| Crystal | Symmetry | Case | Method | Remark | Result |
|---|---|---|---|---|---|
| Cu2Ga2Se3S | C2 | (110) surface plane, top layer Cu, then Se, from the bulk band edges | hybrid DFT (HSE06) | - | ionization potential 5.52 eV |
| La2MnGaO6 | P2_1/c | (010) surface plane, top layer 2 O, then La | r2SCAN+U | - | surface energy 1.24 J/m2 |
| La2Se2S | Cmc2_1 | (100) surface plane, top layer La2Se2S, then La2Se2S | r2SCAN+rVV10 | - | tensile surface stress averaged over directions 0.1 N/m |
| baddeleyite (ZrO2) | - | F–vacancy complex (F_{O}–V_{O}) | PBE0 | - | transition level above valence band (+3/+2) 3.94 eV; transition level above valence band (+2/+1) 4.19 eV; transition level above valence band (+1/0) 5.09 eV; transition level above valence band (0/-1) 5.46 eV |
| monoclinic AlNbO4 | - | Tb on the Nb site (Tb_{Nb}) | r2SCAN with HSE06 band edges | further charges may be stable; 4f levels left out | transition level above valence band (0/-1) 2.27 eV; transition level below conduction band (0/-1) 2.40 eV; transition level above valence band (-1/-2) 2.78 eV; transition level below conduction band (-1/-2) 1.89 eV |
| CaYRh | I4mm | - | r2SCAN+rVV10 | - | nearest neighbours (Y–Rh) 2.84 Å; nearest neighbours (Ca–Rh) 3.05 Å |
| tungstenite (WS2) | P6_3/mmc | Mo–vacancy complex (Mo_{W}–V_{W}) | hybrid DFT (HSE06) | Mo_W–v_W(-3) may not be converged; v_W(-3) may not be converged | binding energy (positive if they attract) (Mo_W(0) + v_W(-3) → Mo_W–v_W(-3)) 0.03 eV |
| Bi2(SeO3)3 | P2_1/c | Cl on the O site (Cl_{O}), Wyck. 4e, frac. coords 0.06 0.05 0.43, defect's lowest-energy growth limit | r2SCAN with HSE06 band edges | - | formation energy with Fermi level in mid gap 1.33 eV |